Simulation summary

dangling bond on a Ga atom back-bonded to two As and one O, near the interface between Al₂O₃ and GaAs(001) terminated by Ga, 0.7 Å inside GaAs from interface 1, the cation-terminated top GaAs (001) surface capped by Al₂O₃ by HSE06 (remark: one site in one model; shallow levels aren't counted) => equilibrium charge state with EF = E_VBM of GaAs 1 e, stable charge state at the CBM of GaAs -1 e